First-principles data

At the GGA-PBEsol level, the (110) Al2InNb surface in I4/mmm shows a surface energy per unit area of 1.53 J/m2.
At the r²SCAN level, the (112) facet of kusachiite (Bi2CuO4) shows a surface energy per unit area of 0.60 J/m2.
At the r²SCAN level, the (010) Gd7HfO32SiV7 surface in Fmm2 shows a surface energy per unit area of 0.65 J/m2.
According to r²SCAN, the (100) Al2CaO6Si surface in C2 has a surface energy per unit area of 2.28 J/m2.
At the r²SCAN level, the (001) MgN5Zr4 surface in I4/m shows a surface energy per unit area of 1.57 J/m2.
At the r²SCAN level, the (10-10) K2Ni2O7Si2 surface in P-31m shows a surface energy per unit area of 0.63 J/m2.
According to r²SCAN, the (20-21) surface of Zr3Os3GeP2 in P-62m has a surface energy per unit area of 2.00 J/m2.
According to r²SCAN, the (001) surface of Pt4Cu2ZnAl in Cmmm has a surface energy per unit area of 1.98 J/m2.
According to r2SCAN+rVV10, the (100) Cl4I2K2PbSn surface in P2_1/c has a surface energy per unit area of 0.21 J/m2.
According to r2SCAN+rVV10, the (0001) Ca3Pd2RhSr3 surface in P-62m has a surface energy per unit area of 0.74 J/m2.
According to r²SCAN, the (301) surface of CuAl3PN5 in P21 has a surface energy per unit area of 1.94 J/m2.
According to r2SCAN+rVV10, the (010) O3PtSr2 surface in Pmm2 has a surface energy per unit area of 0.87 J/m2.
According to r²SCAN, the (100) AgBi5O18Ta4 surface in Pmc2_1 has a surface energy per unit area of 0.75 J/m2.
According to r²SCAN, the (111) surface of ThRu2Si2 in Fddd has a surface energy per unit area of 1.62 J/m2.
At the r²SCAN level, the (100) KP3Si2 surface in P-4m2 shows a surface energy per unit area of 0.37 J/m2.
At the r²SCAN level, the (20-1) Ba16GdO40Sc15 surface in Pm shows a surface energy per unit area of 0.84 J/m2.
According to r²SCAN, the (201) BaO6SrTi2 surface in P4/mmm has a surface energy per unit area of 1.19 J/m2.
At the r2SCAN+rVV10 level, the (021) Bi3Co surface in P2_1/c shows a surface energy per unit area of 0.37 J/m2.
At the r²SCAN level, the (010) O6RbW2 surface in Cmmm shows a surface energy per unit area of 0.27 J/m2.
At the r²SCAN level, the (10-1) Ca2MgMoO6 surface in P-1 (remark: perhaps lowered by a distortion) shows a surface energy per unit area of 0.84 J/m2.
According to r²SCAN, the (102) surface of In5Ga2AlAs8 in P-4 has a surface energy per unit area of 0.63 J/m2.
At the r2SCAN+rVV10 level, the (120) BeCu4MgSi2Te8 surface in P-4 shows a surface energy per unit area of 0.68 J/m2.
At the r²SCAN level, the (111) surface of IrPt6Ge in Fm-3m shows a surface energy per unit area of 1.55 J/m2.
According to r²SCAN, the (20-1) Ac2AgLiO4 surface in P2_1 has a surface energy per unit area of 0.76 J/m2.